Calculated properties

HISS run on SnAg2Se3 (Cm, monoclinic), lead dopant on a tin site, sublattice concentration 1/6 finished: calculated widest DOS gap near the Fermi level E_F = 1.002 eV, calculated energy separation between the highest filled and lowest empty states = 1.002 eV [lab value: undoped SnAg2Se3 (phase not stated): band gap = 0.84 eV (77 K, photoelectric measurements)]
PBEsol run on Ga4Te2SeS, neutral missing gallium atom (site 5 of 8) in a sheet, simulation box of 32 atoms finished: calculated widest DOS gap near the Fermi level E_F = 1.247 eV, calculated energy separation between the highest filled and lowest empty states = 0.041 eV
LDA run on Cr2Tl2BaO8 (R-3m, rhombohedral) finished: calculated widest DOS gap near the Fermi level E_F = 2.472 eV, calculated energy separation between the highest filled and lowest empty states = 2.472 eV
B1WC run on Al2Ga4InN7 (Cm, monoclinic), neutral missing nitrogen atom (site 3 of 7), simulation box of 42 atoms (remark: doubtful) finished: calculated widest DOS gap near the Fermi level E_F = 1.270 eV, total magnetic moment per cell = 0.500 Bohr magnetons, largest local spin magnetic moment μ_spin = 0.069 Bohr magnetons
HISS run on PtKRbTe2 (Imm2, orthorhombic), cesium dopant on a rubidium site, sublattice concentration 1/8 finished: calculated widest DOS gap near the Fermi level E_F = 1.954 eV, calculated energy separation between the highest filled and lowest empty states = 1.954 eV
DD-RSH-CAM run on PtTiHfS6 (P3m1, trigonal), neutral platinum interstitial, simulation box of 36 atoms finished: calculated widest DOS gap near the Fermi level E_F = 0.660 eV, calculated energy separation between the highest filled and lowest empty states = 0.660 eV
ωB97X run on MgP2H10O10 (P-1, triclinic), nitrogen dopant on a phosphorus site, sublattice concentration 1/4 finished: calculated widest DOS gap near the Fermi level E_F = 11.77 eV, calculated energy separation between the highest filled and lowest empty states = 11.77 eV
TM run on 2H-SiC (P63mc, hexagonal), lead dopant on a silicon site, Pb doping level: 2.78% finished: calculated widest DOS gap near the Fermi level E_F = 2.146 eV, calculated energy separation between the highest filled and lowest empty states = 2.146 eV [lab value: undoped SiC (2H, P63mc): band gap = 3.3 eV (indirect)]